First-principles data

r2SCAN meta-GGA gives Al₂O₅Sr₂ [Ima2] a mass density of 4.59 g/cc, an energy relative to the most stable decomposition products of 52 meV/atom and a cohesive energy (E_coh) of 5.99 eV per atom.
r2SCAN meta-GGA gives FeNi₇ [Fm3̄m] a mass density of 9.07 g/cc, an energy relative to the most stable decomposition products of 17 meV/atom, a cohesive energy (E_coh) of 4.71 eV per atom and a total density of states (TDOS) at EF of 0.85 per eV per atom.
r2SCAN meta-GGA predicts that CoRh2O4 [Fd-3m] has a mass density of 7.10 g/cc, an energy relative to the most stable decomposition products of 10 meV/atom and a cohesive energy (E_coh) of 4.84 eV per atom.
r2SCAN meta-GGA gives NaSrVO4 [Cmcm] a mass density of 3.50 g/cc, an energy relative to the most stable decomposition products of 28 meV/atom and a cohesive energy (E_coh) of 5.51 eV per atom.